r²SCAN run on ScMnSi in P4/nmm finished: L* = 75, CIELAB a* (+ red, − green) = -3, b* (CIELAB color) = 5, C*ab = 6
r2SCAN+rVV10 run on TiNbTe4 (titanium niobium telluride) in #12 finished: L* = 65, CIELAB a* (+ red, − green) = -2, b* (CIELAB color) = 0.00, C*ab = 2